Simulation summary

Calculations on Nb3 Ni4 O24 Sb4 Ta1 (P2, monoclinic) (gap: HSE06, wavelength: 193, period: 100, width: 30, height: 150) with Meep, on r²SCAN+U with the gap of HSE06 yield a wire-grid ER (193 nm) of 53.5 dB and a transmittance of the wire-grid polarizer at 193 nm of 28 %. With Meep, on r²SCAN+U with the gap of HSE06, we obtain for ilmenite nickel titanium trioxide (R-3, rhombohedral) a wire-grid ER (193 nm) of 34.0 dB and a transmittance of the wire-grid polarizer at 193 nm of 27 %. Calculations on C2 Ca1 Hf3 N2 (P63/mmc, hexagonal) with Meep, on r²SCAN yield a wire-grid ER (193 nm) of 35.1 dB and a transmittance of the wire-grid polarizer at 193 nm of 25 %. With Meep, on r²SCAN with the gap of HSE06, we obtain for Li1 Na1 S3 Sc1 Se1 Y1 (R3m, rhombohedral) a wire-grid ER (193 nm) of 57.2 dB and a transmittance of the wire-grid polarizer at 193 nm of 28 %. Calculations on ordered In0.5Ga0.5N (Pna21, orthorhombic) with Meep, on r²SCAN with the gap of HSE06 yield a wire-grid ER (193 nm) of 37.1 dB and a transmittance of the wire-grid polarizer at 193 nm of 24 %. With Meep, on r²SCAN with the gap of HSE06, we obtain for cubic gadolinium sesquioxide a wire-grid ER (193 nm) of 15.7 dB and a transmittance of the wire-grid polarizer at 193 nm of 33 %. With Meep, on r²SCAN with the gap of HSE06, we obtain for the palladium gallium sulfide Pd6Ga2S9 (F222, orthorhombic) a wire-grid ER (193 nm) of 28.3 dB and a transmittance of the wire-grid polarizer at 193 nm of 28 %. Calculations on the iron gallium nitride FeGa2N3 (Cmc21, orthorhombic) (gap: G0W0, wavelength: 193, period: 100, width: 30, height: 150) with Meep, on r²SCAN with the gap of VASP's G0W0@r²SCAN yield a wire-grid ER (193 nm) of 29.8 dB and a transmittance of the wire-grid polarizer at 193 nm of 31 %. With Meep, on r²SCAN with the gap of HSE06, we obtain for the magnesium gallium nitride MgGa2N2 (R-3m, rhombohedral) a wire-grid ER (193 nm) of 31.3 dB and a transmittance of the wire-grid polarizer at 193 nm of 25 %. With Meep, on r²SCAN with the gap of G0W0@r²SCAN, we obtain for the lead molybdenum oxide Pb3MoO6 (C2/c, monoclinic) (gap: G0W0, wavelength: 193, period: 100, width: 30, height: 150) a wire-grid ER (193 nm) of 38.8 dB and a transmittance of the wire-grid polarizer at 193 nm of 26 %. With Meep, on r²SCAN, we obtain for C1 Hf2 N1 (R-3m, rhombohedral) a wire-grid ER (193 nm) of 31.5 dB and a transmittance of the wire-grid polarizer at 193 nm of 26 %. With Meep, on r²SCAN+rVV10 with the gap of HSE06, we obtain for Br3 Hg1 In2 Se2 (P-1, triclinic) a wire-grid ER (193 nm) of 34.3 dB and a transmittance of the wire-grid polarizer at 193 nm of 27 %. Calculations on Nb4 Ni4 O24 Sb3 Ta1 (Cmm2, orthorhombic) with Meep, on r²SCAN+U with the gap of HSE06 yield a wire-grid ER (193 nm) of 47.1 dB and a transmittance of the wire-grid polarizer at 193 nm of 28 %. With Meep, on r²SCAN with the gap of HSE06, we obtain for NiPt(CN)6 (Fm-3m) a wire-grid ER (193 nm) of 1.5 dB and a transmittance of the wire-grid polarizer at 193 nm of 87 %. Calculations on mercury thioindate thiospinel with Meep, on r²SCAN+rVV10 with the gap of HSE06 yield a wire-grid ER (193 nm) of 32.9 dB and a transmittance of the wire-grid polarizer at 193 nm of 22 %. With Meep, on r²SCAN with the gap of HSE06, we obtain for Cl6 Ga3 In3 Se5 Te1 (P-1, triclinic) a wire-grid ER (193 nm) of 46.4 dB and a transmittance of the wire-grid polarizer at 193 nm of 27 %. Calculations on lead scandium antimonate (Pa-3, cubic) with Meep, on r²SCAN with the gap of HSE06 yield a wire-grid ER (193 nm) of 36.1 dB and a transmittance of the wire-grid polarizer at 193 nm of 21 %. With Meep, on r²SCAN with the gap of HSE06, we obtain for the cadmium platinum oxide CdPt3O6 (Cmmm, orthorhombic) (gap: HSE06, wavelength: 193, period: 100, width: 30, height: 150) a wire-grid ER (193 nm) of 31.2 dB and a transmittance of the wire-grid polarizer at 193 nm of 27 %. Calculations on Pd6Ga2O9 (F222) with Meep, on r²SCAN with the gap of HSE06 yield a wire-grid ER (193 nm) of 42.0 dB and a transmittance of the wire-grid polarizer at 193 nm of 19 %. With Meep, on r²SCAN with the gap of HSE06, we obtain for the gallium titanium tantalum oxide GaTiTaO6 (P42nm, tetragonal) a wire-grid ER (193 nm) of 31.8 dB and a transmittance of the wire-grid polarizer at 193 nm of 28 %.